| Compound | Case | Method | Remark | Hf 4f7/2 BE shift from the substrate signal [eV] | Initial-state contribution to the Hf 4f7/2 core-level shift relative to the substrate peak [eV] | Final-state contribution to the Hf 4f7/2 core-level shift relative to the substrate peak [eV] |
|---|---|---|---|---|---|---|
| OH-terminated amorphous HfO₂ (6.7 OH nm⁻²) | surface Hf atom (bonded to 6 O, and to F of the adsorbate; 3.3 Å below the adsorbate-free surface's top heavy atom; one of 2 alike) beside reacted F2 (split into 2 × F (on Hf)), surface coverage 0.84 nm⁻² | r2SCAN ΔSCF on r2SCAN+rVV10 geometries | its lab check passed, but had no case like this; one small patch, and a learned potential made the glass; other products may be lower; less sure for a transition metal in a compound | 0.32 | 0.19 | 0.13 |